Calculated properties

| Crystal | Symmetry | Case | Method | Remark | Result | experiment |
|---|---|---|---|---|---|---|
| rutile TiO2(100) slab | - | 11.5 Å thin film | DFT (r2SCAN) | - | EA 5.5 eV | TiO2 (rutile, P42/mnm): electron affinity 4 eV (single crystal, vacuum-reduced n-type, derived using Au work function 4.9 eV, Au Schottky barrier height) |
| RuRh | R-3m | neutral O interstitial, 32-atom cell | DFT-PBEsol | - | largest displacement magnitude among host-lattice atoms 0.175 Å | - |
| W2MoGe2Si4 | Cm | - | DFT-PBE | - | lattice constant a 8.646 Å; lattice constant b 3.266 Å; lattice parameter c 9.801 Å | - |
| In2Al2N3P | Pmm2 | lead on the aluminum site (Pb_Al) (next to 2 N), site fraction 1/8 | DFT-PBEsol | - | lattice constant a 3.503 Å; lattice constant b 3.497 Å; lattice parameter c 9.983 Å; avg. dopant–NN distance (2 neighbors) 2.512 Å; volume change per atom 2.963 % | - |
| NbMo2CrN4 | P-6m2 | - | DFT-PBE | - | average DOS within approximately ±0.4 eV of the Fermi level 0.470 states/eV per atom | - |
| HfAuGa | P-6m2 | - | DFT-PBE | - | lattice constant a 4.481 Å; lattice parameter c 6.310 Å; density 13.48 g/cm3; mean distance to the closest neighbouring atom 2.724 Å; minimum distance between any two atoms 2.592 Å | - |
| Pb3HgSeTe3 | Amm2 | - | DFT-PBE | doubtful: it includes the strain energy of another functional's geometry | formation enthalpy -0.4 eV atom⁻¹ | - |
| MoSeTe | P3m1 | neutral Te vacancy (site 1 of 4), 36-atom cell, from the pure elements | DFT (LDA) | doubtful: it includes the strain energy of another functional's geometry | formation energy 2.8 eV | - |
| B6PN5 | P31m | - | DFT (r2SCAN) | - | average high-frequency dielectric constant 5.403; mean long-wavelength refractive index 2.324; refractive index difference n_e − n_o 0.041 | - |
| ordered W0.5Mo0.5S2 | - | 2D slab | DFT-PBE | - | EA 5.7 eV | - |
| D022 NbAl3 | I4/mmm | (100) surface, 5.7 Å film | DFT-PBE | - | average DOS within approximately ±0.2 eV of the Fermi level 0.663 states/eV per atom | - |
| PtNi3Si4 | Pm | neutral silicon on the nickel site (Si_Ni) (site 3 of 3), relative to the pure elements, supercell of 32 atoms | MACE-MPA-0 (machine-learned potential) | - | formation energy 2.4 eV | - |